First-principles data

Compound & Case & Functional & Remark & Segregation energy from its most stable site in bulk Mo (negative if bound) (most stable site) [eV] \\
\hline
Zn at the Σ19 (116)[1-10] symmetric tilt grain boundary in bcc Mo & 1.63 solute atoms per nm² & PBEsol & the same calculation in r2SCAN missed its lab check & -0.96 \\